At the r2SCAN level, Cd substituting for Ti (Cd_Ti) (site 2 of 2) in titanium trialuminide (TiAl3) (space group I4/mmm) (12.5% Cd) shows a lattice constant a of 3.896 Å, a lattice constant c of 33.39 Å, a mean distance from the doped site to its 12 nearest neighbours of 2.884 Å and a change in volume per atom of 1.553 %.
At the LDA level, a neutral Ga-on-In antisite (site 1 of 4) in In4Ga2Se5S (space group P3m1) (36-atom cell) shows a theoretical widest gap near the Fermi level of 0.234 eV and a theoretical gap between filled and empty levels of 0.234 eV.
According to HSE06, a (010)-oriented Sn2IrEu surface (space group Cmcm) (11.0 Å film) has a density of states within about 0.2 eV of the Fermi level of 0.328 states/eV per atom, a spin polarisation near the Fermi level of 7.57 % and a largest spin moment on one atom of 6.983 μB.
According to HISS, a (10-10)-oriented GaNi2Ca surface (space group P63/mmc) (7.1 Å film) has a density of states within about 0.2 eV of the Fermi level of 0.333 states/eV per atom.